First-principles data

formula  space group  case  method  E_vac − E_VBM [eV]
KNaZnSe2  -  (001) film, about 8 Å thick (on the ordered crystal's own axes), with O for the outermost Se  rMS-RPBEl  3.76
LiInSi2O6  C2/c  (001) surface, 10.1 Å film  DFT-HSE06  7.17
Mg2GeSiN4  Pmn21  (110) surface, 8.4 Å film  DFT-HSE06  5.14
KAuCdS₂(0 1 0) surface  P2/c  10.7 Å thick film  DFT-HSE06  5.53
Pb4S3Se  Pmmn  (010) surface, 9.0 Å film  DFT-PBEsol  4.46
Ga₃N₂P(1 0 0) surface  Imm2  8.5 Å thick film  DFT-PBEsol  5.46
SrSbO2Cl  P21/m  (010) surface, 4.2 Å film  SCAN+rVV10  6.21
platinum diselenide  R3̄m  two-dimensional crystal, thickness 1 layer  r2SCAN+rVV10  5.95
Hf₂ZrSnS₈  Pm  two-dimensional crystal, thickness 1 layer  HSE06+D3(BJ)  7.15
Sr2PtNiO6  R-3  (11-20) surface, 5.6 Å film  HSEsol  6.07
ordered In₀.₅Ga₀.₅Se  C2/m  two-dimensional crystal, thickness 1 layer  PBEsol+D3  5.60
Ga₃Al₂N₃P₂(112̄0) surface  R3m  5.1 Å thick film  r2SCAN+SOC  5.30
strontium metasilicate(0 1 0) surface  Pna2₁  11.3 Å thick film  DFT (LDA)  5.39
Cs2SiH6  Fm-3m  (110) surface, 8.9 Å film  DFT-HSE06  4.87
Cd₄HgSeTe₄(1 0 0) surface  Imm2  6.8 Å thick film  HSEsol  5.78
CdO  I4/m  (100) surface, 9.0 Å film  DFT-HSE06  5.65